| Crystal | Space group | System | Functional | Remark | Result |
|---|---|---|---|---|---|
| pristine (-111) facet of m-HfO$_{2}$ | - | surface Hf atom (bonded to 6 O, and to O of the adsorbate; 0.8 Å below the adsorbate-free surface's top heavy atom; one of 2 alike) beside reacted hexafluoroacetylacetone (enol) (split into C5HF6O2 (on Hf) and H (on O)), coverage 0.76 per nm² | r2SCAN ΔSCF on r2SCAN+rVV10 geometries | its lab check passed, but had no case like this; other products may be lower; less sure for a transition metal in a compound | Hf 4f7/2 CLS relative to the substrate component -0.15 eV; ΔBE_initial(Hf 4f7/2) vs. substrate peak -0.28 eV; Hf 4f7/2 core-level shift from the substrate line (final-state part only) 0.13 eV |
| gas-phase reaction SiH2Cl2 + H2O → SiHCl2(OH) + H2 | - | - | transition-state theory on ωB97M-V//PBE0-D3(BJ) | not checked against measurements; the barrier from the reactants' complex may be much higher | log10 of the pseudo-first-order rate constant in s⁻¹ at 100 Pa of co-reactant and 200 °C -12.1; log10 of the pseudo-first-order rate constant in s⁻¹ at 100 Pa of co-reactant and 300 °C -9.5; log10 of the pseudo-first-order rate constant in s⁻¹ at 100 Pa of co-reactant and 400 °C -7.7 |
| clean W(110) surface | - | reaction Mo(PhEt)2 → C16H19Mo* + H* (by C-H scission; Mo(PhEt)2 = bis(ethylbenzene)molybdenum) at a full inhibitor layer of (dimethylamino)trimethylsilane (bound by SiMe3(NMe2) → SiC5H14N* + ½ H2; 2.0 per nm²), 1.48 nm² cell, gas at 10 Pa | transition-state theory on optB88-vdW//r2SCAN+rVV10 | not checked against measurements; a structure isn't fully relaxed; an unconfirmed saddle; other bonds change too; the inhibitors move aside, over an unknown barrier; with estimated vibrations | decadic logarithm of the reaction probability per incident molecule at 250 °C -15.4 |
| amorphous InGaZnO4 (cooled at 270 K/ps) | - | Ga atom (bonded to 4 O; 3.40 Å from the defect) at an O vacancy (charge +2; the missing O was bonded to 1 In, 1 Ga and 2 Zn; nearest metals Ga at 2.2 Å, In at 2.4 Å, Zn at 2.7 Å, Zn at 2.9 Å and Ga at 3.3 Å) | r²SCAN | such values missed their lab check; a learned potential made the glass | ⁷¹Ga NMR quadrupolar coupling parameter C_Q 19.4 MHz; quadrupolar asymmetry 0.33 |
| gaseous Mo(NtBu)2(OH) | - | name: bis(tert-butylimido)(hydroxo)molybdenum | binary-encounter-Bethe (BEB) theory on Hartree-Fock orbitals with an ωB97M-V threshold | not checked against measurements; Hartree-Fock's electronic state may differ from DFT's | total electron impact ionisation cross-section at 50 eV 28.0 Å²; total electron impact ionisation cross-section at 70 eV 30.2 Å²; total electron impact ionisation cross-section at 100 eV 29.8 Å²; total electron impact ionisation cross-section at 200 eV 24.1 Å²; total electron impact ionisation cross-section at 500 eV 14.3 Å²; total electron impact ionisation cross-section at 1000 eV 8.73 Å² |
| Ru(CH$_{3}$)(CO)$_{2}$* → Ru(CO)$_{2}$* + CH$_{3}$* on Ru(0001) | - | - | RPBE//rev-vdW-DF2 | this method puts whole depositions too far uphill | ΔE of reaction with adsorbates at infinite separation -0.10 eV |
| reaction H$_{2}$* + I* → HI* + H* on Si-terminated TaSi$_{2}$(10-12) | - | - | harmonic transition-state theory on r2SCAN+rVV10//rev-vdW-DF2 | the same calculation in rev-vdW-DF2 missed its lab check on barriers; the surface itself rearranges | 200 °C forward rate constant per site at unit coverages, log10(k/s⁻¹) -3.8; 300 °C forward rate constant per site at unit coverages, log10(k/s⁻¹) -1.4; 400 °C forward rate constant per site at unit coverages, log10(k/s⁻¹) 0.2 |
| beta-silicon nitride | - | point defect V$_{\mathrm{N}}$, charge +2, spin 1/2, on the N site with 3 Si at a mean 1.73 Å, about Cs symmetry, nucleus: Si with 3 N at 1.68 Å, 3.5 Å from the atom with the most spin | PBEsol on HSE06 geometries | this charge is never the stable one | integrated spin magnetization in the atom's Voronoi volume 0.182 electrons |
| α-cristobalite SiO$_{2}$(101) at a single-silanol coverage of 4.9 groups/nm² | - | etch step (*O)2(*S)SiF + HF(g) + HF(g) → (*O)2SiF2 + *SH + HF(g) (HF breaking the Si-S back bond, with a second HF as the proton's relay; S in place of one of the site's O neighbours), 1.63 nm² cell | r2SCAN+rVV10 | - | Si-F distance at the transition state (a bond that the reaction forms) 1.94 Å; F-H distance at the transition state (a bond that the reaction forms) 1.13 Å; S-H distance at the transition state (a bond that the reaction forms) 1.59 Å; F-H distance at the transition state (a bond that the reaction breaks, shorter of two) 1.15 Å; F-H distance at the transition state (a bond that the reaction breaks, longer of two) 1.20 Å; scissile Si–S bond length in the transition structure 2.22 Å |
| reaction MoH2(cyclo[C(CH2CH2)CHCHCHCH])(EtCp)* → MoH2(EtCp)* + cyclo[C(CH2CH2)CHCHCHCH]* on Mo(110) | - | - | rev-vdW-DF2 | - | r(Mo···C) of the scissile bond in the transition structure 2.93 Å; transition-state imaginary-mode wavenumber with immobile slab atoms, sign dropped 107 cm^-1; net charge on the adsorbate at the saddle point (Bader partitioning) -1.85 e; ΔZPE‡ (forward) -0.08 eV |
| (2×1)-reconstructed Ge(100) surface with each dimer capped by one OH and one H and all OH on the same side of the row | - | band of the O-H stretch of weakly hydrogen-bonded OH bonded to Ge (2 modes per cell) at the reacting site after the step O-H* + SiMe3(NMe2) → O-SiMe3* + HNMe2, 1.3 nm² cell | r2SCAN+rVV10 | the product may have lower forms | d$_{avg}$ of the bonds involved in the stretching mode 0.970 Å; longitudinal Cartesian force constant between the bonded atoms 46.8 eV/Å²; H-bond length d(H···O) 2.36 Å |
| Cu adatom on Al-terminated D513 Cu2Al3(0001) | - | ideal cut | RPBE + transition-state theory with an assumed prefactor | the same calculation in r2SCAN missed its lab check on pure metals' adatoms; no saddle was resolved above the path's highest minimum; the saddle point is unconfirmed; another, rearranged cut of this plane is lower; this ideal face wouldn't be stable in equilibrium | log10 of the defect diffusion coefficient in cm²/s at 300 °C -10.5 |
| solid MoF6 | - | molecular crystal, space group Pnma, 4 formula units per primitive cell | PBE0-D4//rev-vdW-DF2 | the same calculation in rev-vdW-DF2 missed its lab check on differences between like compounds; the volume may be wrong, to judge by measurements | energy of sublimation in the static-lattice approximation 36.6 kJ/mol; enthalpy of sublimation at 298 K 31.6 kJ/mol; D4 dispersion correction to the static sublimation energy 40.4 kJ/mol |
| anatase titanium dioxide | - | point defect H$_{\mathrm{O}}$, in the growth that favours it most, with chemical potentials relative to the elements of -0.71 eV for H and -3.99 eV for O | r2SCAN with HSE06 band edges | not checked against measurements | formation energy in the +1 charge state with the Fermi level at the valence band maximum -2.46 eV; defect formation enthalpy with the Fermi energy at midgap -0.64 eV |
| amorphous HfO2 on amorphous InGaZnO4 | - | Hf atom (bonded to 7 O at 2.08 to 2.30 Å; 0.1 Å into the amorphous HfO2 from the interface) in a stack | HSE06 ΔSCF | atoms' shifts narrowly missed their lab check; one small model of the interface; the frozen core made Hf's shifts 21% too large in test molecules | Hf 4f chemical shift from the average binding energy in the bulk-like region of the amorphous HfO$_{2}$ 0.03 eV |
| cubic InP (indium phosphide) | F-43m, No. 216 | slip by 1/2[1-10] on the (111) plane, in the shuffle set, with 2×10²⁰ free electrons per cm³ | HSE06 on r2SCAN geometries | not checked against measurements | unstable stacking energy, atoms relaxed only perpendicular to the fault plane 1027 mJ/m² |